crystal & symmetry & case & functional & charge-state -1 relaxation volume, Fermi level pinned to the valence band edge [Å3] & defect relaxation volume in charge state -1 at E$_F$ = E$_{CBM}$ [Å3] & dΔE_f/dε for (001) in-plane biaxial strain (positive in tension), q = -1, ε$_F$ = 0 at the VBM [meV/%] & dE_f/dε for uniaxial stress ∥ [110] (ε > 0 in tension, q = -1, E$_F$ = E$_{VBM}$, min. over orientations) [meV/%] & formation energy change per unit tensile strain under [110] uniaxial stress, highest value over orientations, q = -1, E$_F$ at the valence band maximum [meV/%] \\
\hline
diamond cubic Si & Fd-3m & B on Si's site next to Sn on Si's site, in its lowest form at each charge & r2SCAN & -5.8 & -3.0 & 44 & 16 & 26 \\